Computed values

1. trigonal C3TaWZr (P3m1, #156): PET-MAD-S 1.6 (machine-learned potential) mean atomic volume 11.4 Å^3/atom
2. hexagonal GePt6Si2 (P-6, #174), under uniaxial strain of +2% in the [0001] direction, other dimensions fixed: r²SCAN average nearest-neighbor distance 2.451 angstrom, shortest Ge nearest-neighbour distance 2.416 angstrom, longest Ge–neighbour distance in the first coordination sphere 2.416 angstrom
3. orthorhombic BaO6Pb2Sr (Pmma, #51), ordering with Pmma symmetry, 33% of pairs unlike: GGA-PBEsol E_f -1.80 eV atom⁻¹
4. trigonal S5Se3Zn8 (P3m1, #156): PET-OMat-S+D3(BJ) (machine-learned potential) mean atomic volume 20.6 Å^3/atom
5. tetragonal tantalum dioxide fluoride (P4/mmm, #123): PET-OMAD-S (machine-learned potential) mean atomic volume 15.1 Å^3/atom
6. InGa2SbBi2 (P3m1), +0.75% biaxial strain in the (0001) plane: GGA-PBEsol average DOS within approximately ±0.2 eV of the Fermi level 0.075 states/eV per atom, ΔE vs. the undeformed cell 0.969 meV per atom, average in-plane normal stress (+ tensile, − compressive) 0.639 GPa
7. AuCu3-type Sn3Y (Pm-3m, #221): DFT-LDA average vF 7.686 10⁵ m/s, isotropic shear modulus μ (Hill approximation) 22.13 GPa, polycrystalline Young's modulus (Hill) 59.99 GPa, elastic stiffness constant C11 84.88 GPa, elastic stiffness constant C12 61.27 GPa, elastic stiffness constant C44 33.66 GPa
8. trigonal AlInN2 (P3m1, #156): HSE06@PBE calculated VBM–CBM gap 1.22 eV [experimental value: Al0.5In0.5N (alloy, wurtzite, P63mc): optical gap = 2.56 eV (film, sputtered on sapphire, degenerate n-type 10^20-10^21 cm-3, Burstein-Moss shifted)]